crystal	space group	system	functional	E_f [eV/atom]	experimental value
CuW0.625Mo0.375O4	P-1, no. 2	randomly substituted solid solution	r²SCAN	-1.74	-
Sr6YMn(BO3)6	P-1, no. 2	-	r2SCAN+U	-3.12	-
ZrAuGa	P-6m2, no. 187	-	r²SCAN	-0.68	-
Co0.25Zn0.75TiO3	R-3, no. 148	randomly substituted solid solution	r2SCAN+U	-2.62	-
Co2Fe0.75Hf0.25Al	Fm-3m, no. 225	randomly substituted solid solution	r²SCAN	-0.40	-
ZrBr	R-3m, no. 166	-	r2SCAN+rVV10	-1.18	-
FeCrO3	R-3c	random alloy	r2SCAN+U	-2.02	-
(Ni0.375Mg0.625)2GeO4	Fd-3m, no. 227	randomly substituted solid solution	r2SCAN+U	-2.26	-
AsP	C2/m, no. 12	-	r2SCAN+rVV10	0.03	-
NiZr2Se6	C2/m, no. 12	-	r2SCAN+rVV10	-1.02	-
Cu2CdSn0.25Ge0.75Se4	I-42m	random alloy	r²SCAN	-0.42	-
Pb2ZrTiO6	R3m, no. 160	-	r²SCAN	-2.61	-
Ti2GaC0.25N0.75	P6_3/mmc, no. 194	randomly substituted solid solution	r²SCAN	-1.22	-
LuV0.5Rh0.5O3	Pnma	random alloy	r2SCAN+U	-2.88	-
Ti0.25Hf0.75Si2	Cmcm	random alloy	r²SCAN	-0.55	-
PdIrTe4	P2/m, no. 10	-	r2SCAN+rVV10	-0.35	-
ZnSn0.25Si0.75P2	I-42d, no. 122	randomly substituted solid solution	r²SCAN	-0.36	-
InSe2	C2/m, no. 12	-	r2SCAN+rVV10	-0.51	-
V0.5Al0.5B2	P6/mmm, no. 191	randomly substituted solid solution	r²SCAN	-0.39	-
(Fe0.25Ga0.75)2O3	R-3c, no. 167	randomly substituted solid solution	r2SCAN+U	-2.03	-
Y2SiAt2	R-3m, no. 166	-	r2SCAN+rVV10	-1.19	-
ScTi4N5	Immm, no. 71	-	r²SCAN	-1.98	-
FeSi0.733Ti0.267	Pm-3m	random alloy	r²SCAN	-0.37	-
B3 BeS	-	-	r²SCAN	-1.22	formation enthalpy -234 kJ/mol (298 K)